Computed values

Task: estimate the r2SCAN result for a (001)-oriented Au5Ca6 surface (Immm).
Answer: electron work function 2.70 eV